Calculated properties

ωB97M-V//r2SCAN+rVV10 with a CCSD(T) cluster correction predicts that the reaction Ge2H6(g) + H* → GeH3* + GeH4(g) (exchange with a surface group; the molecule's Ge atom gives one of its own H atoms to the leaving group, and takes the surface's) at a surface Si atom on H-covered Si(001)-2×1, strained by +1.5% in its plane (2.44 nm² cell) (remark: not checked against measurements) has a ΔE_ads before reaction (negative if bound) of -0.51 eV, an E_rxn (separated products vs. separated reactants) of -0.18 eV, an energy of the adsorbed products relative to the separated reactants, before desorption of -0.47 eV and an E_des of the gaseous product of 0.29 eV.